Within r2SCAN+rVV10, the (31-2) surface of Sc4SbTe4 (C2/m) (ending in Sc4SbTe4 over Sc4SbTe4) is found to have a surface energy γ of 0.6 J/m2. Within r²SCAN, the (20-1) facet of Al3C3Cr4Sc2 (C2/c) (top layer Cr, then Cr, C and Sc) is found to have a work function of 3.7 eV. BaO4Sc2 (C2/c) was studied in r²SCAN, where its NN Sc–O separation equals 2.01 angstrom and its NN Ba–O separation equals 2.67 angstrom. The (100) facet of Ga4HoTi2 (I4/mmm) (top layer 2 Ga, then HoTi2) was studied in r²SCAN, where its outward relaxation of surface Ga atoms relative to the slab center equals -0.04 angstrom. Within r²SCAN, the (20-1) surface of Sc2Ti2N3 (C2/m) (ending in Sc over N) is found to have a mean in-plane tensile surface stress of -1.7 N/m. Europium on the lanthanum site in LaSbO4 (lanthanum orthoantimonate) (P21/c) was studied in r2SCAN with HSE06 band edges, where its ZPL energy for hole capture by the -1 charge state equals 3.53 eV, its Franck–Condon shift for hole capture at charge -1 equals 0.60 eV, its avg. phonon energy (h⁺ capture at q = -1) equals 69 meV, its Huang–Rhys factor (lower bound) for hole capture in the -1 charge state equals 8.7, its classical nonradiative hole-trapping barrier (defect charge -1 before capture) equals 3.56 eV and its peak emission energy Eem for hole capture at charge -1 (if radiative) equals 2.93 eV. Within r2SCAN with HSE06 band edges, carbon on the oxygen site in Sc2Mo3O12 (scandium molybdate) (Pbcn) (on the 8d position, fractional coordinates 0.17, 0.36, 0.2) (remark: further charges may be stable) is found to have a number of unpaired electrons per defect of charge -2 of 0.00. Within r2SCAN+rVV10, the (110) surface of AgZn2InTe4 (I-42m) (ending in Zn2Te2 over AgInTe2, from the bulk band edges) is found to have an E_vac − E_VBM of 5.3 eV. Within r2SCAN with HSE06 band edges, interstitial H in BaTa2O6 (P-31m) is found to have a (+1/-1) thermodynamic transition level above the valence band edge of 4.06 eV and a (+1/-1) thermodynamic transition level below the conduction band edge of 1.87 eV. bonaccordite (BFeNi2O5) was studied in r2SCAN+U, where its distance to the convex hull equals 0.0 meV atom⁻¹ and its crystal density equals 5.16 g/cm³. In experiments on it, the density is 5.19 g/cm³ (bonaccordite). Magnesium on the indium site in In2Ge2O7 (indium germanate) (Fd-3m) (defect formation energy minimized over growth conditions) was studied in r2SCAN with HSE06 band edges (remark: further charges may be stable), where its charge-state 0 formation energy (EF at the VB maximum) equals 1.59 eV and its charge-state -1 formation energy (EF at the VB maximum) equals 2.54 eV. Al on Ga's site next to Li on Ga's site in wurtzite GaN (P63mc) was studied in r²SCAN, where its binding energy Eb (Al_{Ga}^0 + Li_{Ga}^+1 ⇌ (Al_{Ga}–Li_{Ga})^+1, positive = bound) equals -0.01 eV, its binding energy Eb (Al_{Ga}^0 + Li_{Ga}^0 ⇌ (Al_{Ga}–Li_{Ga})^0, positive = bound) equals 0.03 eV, its binding energy Eb (Al_{Ga}^0 + Li_{Ga}^-1 ⇌ (Al_{Ga}–Li_{Ga})^-1, positive = bound) equals 0.04 eV and its binding energy Eb (Al_{Ga}^0 + Li_{Ga}^-2 ⇌ (Al_{Ga}–Li_{Ga})^-2, positive = bound) equals 0.04 eV.